First-principles data

Si(100)-(2×1), with one H on each dimer atom, band of the O-C stretch of CH3 bonded to O (mixed with the C-C stretch of CH2 bonded to C and Si; 3 modes per cell) at the reacting site after the step Si-H* + Si(nPr)(OMe)3 → Si-Si(nPr)(OMe)2* + MeOH, 1.2 nm² cell / DFT-PBEsol (remark: the product may have lower forms) / mean bond distance of the stretching bonds 1.418 Å
OH-terminated α-cristobalite SiO<sub>2</sub>(101) with 4.9 single Si-OH groups per nm², band of the Si-O stretch of O bonded to Hf and Si (mixed with the Hf-O stretch of O bonded to Hf and Si; one mode per cell) at the reacting site after the step O-H* + HfCp2Cl2 → O-Hf(C5H5)2Cl* + HCl, supercell cross-section 1.6 nm² / rev-vdW-DF2 (remark: the product may have lower forms) / mean bond distance of the stretching bonds 1.616 Å
amorphous Si<sub>3</sub>N<sub>4</sub> slab bearing 4.3 NH<sub>2</sub> and 4.3 NH per square nanometer of surface, band of the Si-N stretch of NH2 bonded to Hf and Si (one mode per cell) at the reacting site after the step N-H* + HfCl4 → N-HfCl3* + HCl, supercell cross-section 1.2 nm² / r2SCAN+rVV10 (remark: one small patch, and a learned potential made the glass; the product may have lower forms) / mean bond distance of the stretching bonds 1.773 Å / Cartesian force constant of the bonded pair projected onto the bond axis 15.5 eV/Å²
amorphous InGaZnO4 with 6.9 OH per nm², band of the O-H stretch of hydrogen-bonded OH bonded to Ga and In (one mode per cell) at the reacting site before the step O-GaMe2* + H2O → O-GaMe(OH)* + CH4 (earlier: GaMe3 binds at O-H and loses Me as CH4), 1.2 nm² cell / r2SCAN+rVV10 (remark: one small patch, and a learned potential made the glass) / mean bond distance of the stretching bonds 0.983 Å / Cartesian force constant of the bonded pair projected onto the bond axis 40.4 eV/Å² / d(H···O) 1.86 Å